Computed values

1. Co4Ni2Pd3 (Immm): r²SCAN calculated band gap 0.0 eV
2. V9Se8 (P1, #1): GGA-PBEsol calculated band gap 0.0 eV
3. BaLaTi2O6 (P4/mmm, #123): SCAN calculated band gap 0.0 eV
4. Ti4O5 (I4/m), -1% biaxial strain in the (001) plane: GFN1-xTB (tight binding) calculated band gap 0.0 eV
5. Pb2CdBr6 (P-31m, #162), uniaxial strain ε = -1.5% along [11-20]: HSE calculated band gap 3.6 eV
6. 4H-SiC (P63mc), +1.5% shear strain between [1-100] and [11-20]: HSE calculated band gap 3.1 eV [observed: unstrained SiC (4H, P63mc): band gap = 3.26 eV (below 5 K)]
7. ThBi (P63/mmc, #194): HSE calculated band gap 0.0 eV
8. Ti2NbVSi4 (Pmmm), -3% biaxial strain in the (010) plane: OFR2 calculated band gap 0.0 eV
9. La2PtCuAl4 (Amm2, #38): r²SCAN calculated band gap 0.0 eV
10. Ge2S5 (C2/m, #12): r2SCAN0 calculated band gap 2.6 eV
11. WOI3 (C2/m, #12), cell parameters taken from WOBr3: r2SCAN+rVV10 calculated band gap 0.0 eV
12. Rh5Ag3 (Pmm2, #25), cell parameters taken from Co5Ag3: r²SCAN calculated band gap 0.0 eV